Calculated properties

Task: estimate the HSE06-D3(BJ)//r²SCAN+rVV10 result for the reaction O-AlH2(NMe3)* + NH3 → O-AlH(NH2)(NMe3)* + H2 (co-reactant's ligand exchange; following O-H* + AlH3(NMe3) → O-AlH2(NMe3)* + H2; the grafted Al is bonded to one O of the surface) on SiO<sub>2</sub>(101) (α-cristobalite, 4.9 single silanols/nm²) (in-plane supercell area of 1.63 nm²) (remark: r2SCAN+rVV10 missed its lab check on barriers; a barrierless path may exist).
Answer: activation barrier (from the adsorbed state) 0.50 eV, transition-state energy (relative to the separated reactants) -0.11 eV and reverse barrier (from the adsorbed products) 0.84 eV